DFT results

Crystal, Space group, Functional, Result
CaCuSi4O10, P4/ncc, r2SCAN+U, bulk modulus 110 GPa
neodymium gallium telluride Nd₅GaTe₄, "I4/m, No. 87", r2SCAN+rVV10, density 6.92 g cm⁻³; signed distance to the hull of all other phases (positive above) 4 meV atom⁻¹; electronic DOS g(E_F) 0.38 per eV per atom
Ti₃ZnC₂ MAX phase, -, r²SCAN, magnetic moment per atom 0.00 μB per atom
yttrium copper tungsten oxide YCuW₂O₈, "P2/c, No. 13", HSE, calculated E_gap 2.04 eV